Computed values

Within DFT (r2SCAN), AlZnPd6 [#123] is found to have an energy of formation of -0.46 eV/atom. Bi2InPt7P2 [#139] was studied in DFT (r2SCAN), where its resistivity times mean free path along worst axis equals 59.7 ×10⁻¹⁶ Ω m². NbTa2B6 [#191] was studied in DFT (r2SCAN), where its mean Bader basin volume (Ta) equals 11.4 Å³, its mean Bader basin volume (Nb) equals 11.3 Å³ and its mean Bader basin volume (B) equals 8.0 Å³. Within DFT (r2SCAN), In2Zr3Sc3 [#47] is found to have a mean Bader charge (Sc) of 1.13 e, a mean Bader charge (Zr) of 0.11 e and a mean Bader charge (In) of -1.87 e. Ce3NaRb4O8 [#166] was studied in r2SCAN+U, where its net moment equals 0.06 μB/atom. Ga3Zn3Pd2Ir [#189] was studied in DFT (r2SCAN), where its resistivity times mean free path along worst axis equals 17.8 ×10⁻¹⁶ Ω m². VFe2KCl8 [#2] was studied in hybrid DFT (HSE06), where its theoretical band gap equals 1.92 eV. Within DFT (r2SCAN), Mn4WV [#216] (remark: metallic, and in good metals electrons carry most of the heat) is found to have a bulk over shear modulus of 1.28, a longitudinal sound speed of 5.38 km/s, a transverse sound speed of 3.33 km/s, a mean sound speed of 3.67 km/s, a Debye temperature of 469 K and a minimum lattice thermal conductivity of 1.2 W/(m K). Within r2SCAN shifted to the HSE06 gap, turquoise (CuAl6(PO4)4(OH)8·4H2O) is found to have an onset of direct absorption at 1 per μm of 4.94 eV, a theoretical onset above band gap of 0.75 eV, an onset of direct absorption at 10 per μm of 6.21 eV, a direct absorption at 589 nm of 0.00 per μm and an efficiency of an ideal solar cell 0.5 μm thick by direct absorption of 0.0 %. NbTa2Ge [#63] was studied in DFT (r2SCAN), where its field gradient Vzz (Ta) equals -13.9 ×10²¹ V/m², its field gradient's asymmetry (Ta) equals 0.39, its quadrupole coupling size (Ta) equals 1063 MHz, its highest NQR line (Ta) equals 224 MHz, its field gradient Vzz (Nb) equals -4.55 ×10²¹ V/m² and its field gradient's asymmetry (Nb) equals 0.01. Within DFT (r2SCAN), Al6Au8Pd [#148] is found to have a volume of 17.2 Å³/atom. Within DFT (r2SCAN), BaAg4F12 [Im-3m] is found to have a field gradient Vzz (Ag) of 1.38 ×10²¹ V/m², a field gradient's asymmetry (Ag) of 0.00, a field gradient Vzz (Ba) of 0.00 ×10²¹ V/m², a field gradient Vzz (F) of 21.5 ×10²¹ V/m² and a field gradient's asymmetry (F) of 0.12. AuPuP2O8 [#12] was studied in DFT (r2SCAN), where its sizes of spin moments (with spin-orbit coupling, Au) equals 0.26 μB, its sizes of spin moments (with spin-orbit coupling, Pu) equals 3.32 μB and its net spin moment (with spin-orbit coupling) equals 2.91 μB per formula unit. C16H32N4O8S2 [#2] was studied in r2SCAN+rVV10, where its nearest neighbours (H–O) equals 0.97 Å, its nearest neighbours (H–N) equals 1.02 Å, its nearest neighbours (C–H) equals 1.08 Å, its nearest neighbours (C–C) equals 1.37 Å and its nearest neighbours (O–S) equals 1.46 Å. Within DFT (r2SCAN), Al9Ru2 [#14] is found to have a resistivity times mean free path along worst axis of 31.5 ×10⁻¹⁶ Ω m². PtPdBr6 [#162] was studied in r2SCAN+rVV10, where its net moment equals 0.00 μB/atom. Within r2SCAN+rVV10, K4ZnP2S8 [P-1] is found to have an electron mass (at 4° from a) of 0.84 m_e, an electron mass (at 16° from the normal to the ac plane) of 1.2 m_e and an electron mass (at 16° from the normal to the ab plane) of 2.7 m_e. Within DFT (r2SCAN), Ag7Pd5 [#12] is found to have an energy of formation of -0.07 eV/atom. Within r2SCAN with spin–orbit coupling, Sn4Fe [#123] is found to have an orbital moments (spins along c, Fe) of 0.077 μB and an orbital moments (spins along a, Fe) of 0.081 μB. CuGa5 [I4/mcm] was studied in DFT (r2SCAN), where its resistivity times mean free path along worst axis equals 14.2 ×10⁻¹⁶ Ω m². Pd4Ba2SbAs3 [#115] was studied in DFT (r2SCAN), where its width of hyperbolic range equals 0.00 eV and its mean interband ε2 from 800 to 2500 nm equals 30. BiSr3Te4 [#139] was studied in r2SCAN+rVV10, where its states at the Fermi level per eV per atom of its element (Sr 4d) equals 0.005, its states at the Fermi level per eV per atom of its element (Bi 6s) equals 0.008, its states at the Fermi level per eV per atom of its element (Bi 6p) equals 0.54, its states at the Fermi level per eV per atom of its element (Te 5s) equals 0.008 and its states at the Fermi level per eV per atom of its element (Te 5p) equals 0.044. AlFeSc4 [#15] was studied in DFT (r2SCAN), where its energy of formation equals -0.13 eV/atom. Within r2SCAN+rVV10, C10H14B2CdCl4N2O4 [#2] is found to have a mean Bader basin volume (Cl) of 30.1 Å³.